DFT results

We ran DFT-r2SCAN on SrGa₂P₂ (R3̄m) (600 K) and found that its cubic forces at classical thermal displacements percent of harmonic is 26, its four phonon percent of heat carrying phonons scattering is 12 and its tunnelling percent of conductivity is 3. When FrY₃F₁₀ (Fm3̄m) (300 K) is calculated with DFT-r2SCAN, the cubic forces at classical thermal displacements percent of harmonic is 18, the four phonon percent of heat carrying phonons scattering is 6 and the tunnelling percent of conductivity is 13. When Cu₄CdZnSn₂S₈ (P4̄2m) (300 K) is calculated with DFT-r2SCAN, the cubic forces at classical thermal displacements percent of harmonic is 22, the four phonon percent of heat carrying phonons scattering is 20 and the tunnelling percent of conductivity is 3. We ran r2SCAN+U on CaMgNiF6 (P-31c) (at 600 K) and found that its cubic forces at classical thermal displacements percent of harmonic is 30, its four phonon percent of heat carrying phonons scattering is 14 and its tunnelling percent of conductivity is 20. When Cu₂CdSnSeS₃ (Cm) (300 K) is calculated with DFT-r2SCAN, the cubic forces at classical thermal displacements percent of harmonic is 23, the four phonon percent of heat carrying phonons scattering is 18 and the tunnelling percent of conductivity is 2. We ran DFT-r2SCAN on Th₂N₂Se (P3̄m1) (600 K) and found that its cubic forces at classical thermal displacements percent of harmonic is 17, its four phonon percent of heat carrying phonons scattering is 11 and its tunnelling percent of conductivity is 2. We ran r2SCAN+U on NiGeF₆ (R3̄) (600 K) and found that its cubic forces at classical thermal displacements percent of harmonic is 23, its four phonon percent of heat carrying phonons scattering is 18 and its tunnelling percent of conductivity is 11. When Al₅P₃Se₃ (Pmm2) (600 K) is calculated with DFT-r2SCAN, the cubic forces at classical thermal displacements percent of harmonic is 22, the four phonon percent of heat carrying phonons scattering is 21 and the tunnelling percent of conductivity is 3. When Li2B4O7 (I41cd) (at 300 K) is calculated with DFT-r2SCAN, the cubic forces at classical thermal displacements percent of harmonic is 11, the four phonon percent of heat carrying phonons scattering is 11 and the tunnelling percent of conductivity is 26. We ran DFT-r2SCAN on Ho₃CuSiS₇ (P6₃) (300 K) and found that its cubic forces at classical thermal displacements percent of harmonic is 16, its four phonon percent of heat carrying phonons scattering is 8 and its tunnelling percent of conductivity is 10. We ran DFT-r2SCAN on NaCuO₂ (C2/m) (300 K) and found that its cubic forces at classical thermal displacements percent of harmonic is 17, its four phonon percent of heat carrying phonons scattering is 15 and its tunnelling percent of conductivity is 1. We ran r2SCAN+U on ZnCo₃O₇ (R3̄) (600 K) and found that its cubic forces at classical thermal displacements percent of harmonic is 19, its four phonon percent of heat carrying phonons scattering is 9 and its tunnelling percent of conductivity is 8. We ran DFT-r2SCAN on Mg4B6O12S (I-43m) (at 600 K) and found that its cubic forces at classical thermal displacements percent of harmonic is 16, its four phonon percent of heat carrying phonons scattering is 8 and its tunnelling percent of conductivity is 12. When Ca₅V₃O₁₃ (P6₃/m) (300 K) is calculated with DFT-r2SCAN, the cubic forces at classical thermal displacements percent of harmonic is 16, the four phonon percent of heat carrying phonons scattering is 25 and the tunnelling percent of conductivity is 51. We ran r2SCAN+rVV10 on Cs₃TaS₄ (Pnma) (300 K) and found that its cubic forces at classical thermal displacements percent of harmonic is 20, its four phonon percent of heat carrying phonons scattering is 26 and its tunnelling percent of conductivity is 50. We ran r2SCAN+rVV10 on TlTmTe2 (R-3m) (at 300 K) and found that its cubic forces at classical thermal displacements percent of harmonic is 22, its four phonon percent of heat carrying phonons scattering is 18 and its tunnelling percent of conductivity is 6. We ran r2SCAN+rVV10 on KMgAs (P4/nmm) (300 K) and found that its cubic forces at classical thermal displacements percent of harmonic is 19, its four phonon percent of heat carrying phonons scattering is 11 and its tunnelling percent of conductivity is 2. We ran DFT-r2SCAN on Ba₂ScHO₃ (I4mm) (600 K) and found that its cubic forces at classical thermal displacements percent of harmonic is 20, its four phonon percent of heat carrying phonons scattering is 16 and its tunnelling percent of conductivity is 12. We ran DFT-r2SCAN on CuAlTeS (I2₁2₁2₁) (300 K) and found that its cubic forces at classical thermal displacements percent of harmonic is 20, its four phonon percent of heat carrying phonons scattering is 16 and its tunnelling percent of conductivity is 3. We ran DFT-r2SCAN on Mg₂TaN₃ (Cmc2₁) (600 K) and found that its cubic forces at classical thermal displacements percent of harmonic is 20, its four phonon percent of heat carrying phonons scattering is 5 and its tunnelling percent of conductivity is 2. When CoSbS3 (Pnma) (at 300 K) is calculated with DFT-r2SCAN, the cubic forces at classical thermal displacements percent of harmonic is 16, the four phonon percent of heat carrying phonons scattering is 11 and the tunnelling percent of conductivity is 5. We ran DFT-r2SCAN on Ca₆GaN₅ (P6₃/mcm) (600 K) and found that its cubic forces at classical thermal displacements percent of harmonic is 24, its four phonon percent of heat carrying phonons scattering is 26 and its tunnelling percent of conductivity is 34. When MoI3 (P63/mcm) (at 600 K) is calculated with r2SCAN+U+rVV10, the cubic forces at classical thermal displacements percent of harmonic is 28, the four phonon percent of heat carrying phonons scattering is 37 and the tunnelling percent of conductivity is 5. We ran r2SCAN+rVV10 on BaTeS₃ (Pnma) (300 K) and found that its cubic forces at classical thermal displacements percent of harmonic is 19, its four phonon percent of heat carrying phonons scattering is 17 and its tunnelling percent of conductivity is 23.